* cubic titanium(IV) carbonate (Ti(CO3)2) in Pa-3: r²SCAN density ρ 2.62 g/cm³, formation energy ΔEcp relative to the most competing phases 41 meV/atom, cohesive energy Ec 6.06 eV atom⁻¹
* orthorhombic AlVGe in Fdd2: r2SCAN+rVV10 density ρ 5.79 g/cm³, formation energy ΔEcp relative to the most competing phases 35 meV/atom, cohesive energy Ec 4.52 eV atom⁻¹, electronic density of states at the Fermi level N(EF) 0.30 per eV per atom
* tetragonal TaTi7O16 in P-42m: r²SCAN density ρ 4.60 g/cm³, formation energy ΔEcp relative to the most competing phases -3 meV/atom, cohesive energy Ec 6.87 eV atom⁻¹, electronic density of states at the Fermi level N(EF) 0.17 per eV per atom
* orthorhombic Hf23BiO48 in F222: r²SCAN density ρ 10.46 g/cm³, formation energy ΔEcp relative to the most competing phases 57 meV/atom, cohesive energy Ec 7.59 eV atom⁻¹
* Ti3AlSnB3 in P-6m2: PBEsol density ρ 5.18 g/cm³, formation energy ΔEcp relative to the most competing phases 63 meV/atom, electronic density of states at the Fermi level N(EF) 0.29 per eV per atom
* PbZn2(PO4)2 in P21/c: r²SCAN density ρ 4.83 g/cm³, formation energy ΔEcp relative to the most competing phases -17 meV/atom, cohesive energy Ec 4.84 eV atom⁻¹
* AgCuAl2Te4 in I-4: r2SCAN+rVV10 density ρ 5.34 g/cm³, formation energy ΔEcp relative to the most competing phases 6 meV/atom, cohesive energy Ec 3.48 eV atom⁻¹
* monoclinic Mg3Sr2Se5 in P2/m: r2SCAN+rVV10 density ρ 3.82 g/cm³, formation energy ΔEcp relative to the most competing phases 78 meV/atom, cohesive energy Ec 4.05 eV atom⁻¹